Q: What does r2SCAN+D4 give for a neutral As-site vacancy in ZB InAs (32-atom cell, In-rich)?
A: The formation enthalpy is 2.27 eV.

Task: estimate the optB86b-vdW result for a (10-10)-oriented surface of TaMoN<sub>2</sub> (tantalum molybdenum nitride) (P-3m1) (9.9 Å film).
Answer: electron work function 4.46 eV